With HISS, we obtain for an O vacancy with added H near the Al2O3/As-terminated In0.5Ga0.5As(001) interface (1.8 Å into amorphous Al2O3 from interface 1, the upper As-terminated In0.5Ga0.5As(001) face against Al2O3) (remark: one site in one model; the same calculation in HSE06 missed its lab check) a +1/-1 trap level above the In0.5Ga0.5As valence band edge of 0.69 eV.